With r²SCAN, we obtain for D019 Fe$_3$Ge(0001) (P6$_3$/mmc) a work function φ of 4.7 eV.
Calculations on CaAu$_3$Si(101) (P4/nmm) with r²SCAN yield a work function φ of 4.0 eV.
With r²SCAN, we obtain for TmNiGa(101) (Pnma) (non-spin-polarized) a work function φ of 3.2 eV.
With r²SCAN, we obtain for TiMn$_2$Ga$_5$(116) (I4/mmm) a work function φ of 4.3 eV.
With r²SCAN, we obtain for Fe$_4$Pt(102) (I4/mmm) a work function φ of 4.2 eV.
Calculations on Ta$_2$NbRe(331) (Fm$\bar{3}$m) with r²SCAN yield a work function φ of 4.2 eV.
With r²SCAN, we obtain for TaCoB$_2$(001) (Pnma) (non-spin-polarized) a work function φ of 4.8 eV.
Calculations on Fe$_2$CuGe$_2$(211) (Pmma) with r²SCAN yield a work function φ of 4.5 eV.
Calculations on Ir$_3$Zn$_2$Si(10$\bar{1}$2) (P$\bar{3}$m1) with r²SCAN yield a work function φ of 5.1 eV.
With r²SCAN, we obtain for the (0001) surface of YTh2B6C3 (P6/mmm) a work function φ of 2.9 eV.
With r²SCAN, we obtain for YPt$_2$Zn$_4$(301) (P4$_2$/mnm) a work function φ of 3.9 eV.
Calculations on Fe$_4$CoAl(101) (P4/mmm) with r²SCAN yield a work function φ of 4.1 eV.
With r²SCAN, we obtain for BaRh$_5$As$_3$(001) (Cmcm) a work function φ of 2.8 eV.
Calculations on Fe$_2$Co(101) (I4/mmm) with r²SCAN yield a work function φ of 4.0 eV.
Calculations on YPd$_2$B(10$\bar{1}$1) (P6$_2$22) with r²SCAN yield a work function φ of 3.0 eV.
Calculations on CuAl2-type Cr$_2$B(112) (non-spin-polarized) with r²SCAN yield a work function φ of 4.0 eV. Experiment gives Cr2B (phase not stated) a work function of 2.58 eV (298 K).
Calculations on the (105) surface of Zr2Zn (I4/mmm) with r²SCAN yield a work function φ of 3.8 eV.
Calculations on β′-Mg$_9$Si$_5$(11$\bar{2}$3) with r²SCAN yield a work function φ of 4.0 eV.
With r²SCAN, we obtain for BaAu$_2$Cd$_5$(100) (Immm) a work function φ of 3.5 eV.
Calculations on TiNiSi-type MnCoSi(112) with r²SCAN yield a work function φ of 4.6 eV.
With r²SCAN, we obtain for BaPtGe(201) (P2$_1$3) a work function φ of 3.1 eV.
Calculations on Nb$_2$Mn$_3$Ni(21$\bar{3}$0) (P6$_3$/mmc) with r²SCAN yield a work function φ of 4.0 eV.
With r²SCAN, we obtain for TiV$_5$(1$\bar{1}$1) (P$\bar{1}$) a work function φ of 4.8 eV.
Calculations on MnP-type NiSi(111) (Pnma) (non-spin-polarized) with r²SCAN yield a work function φ of 4.7 eV. When NiSi (Pnma) is measured, the work function is 4.82 eV.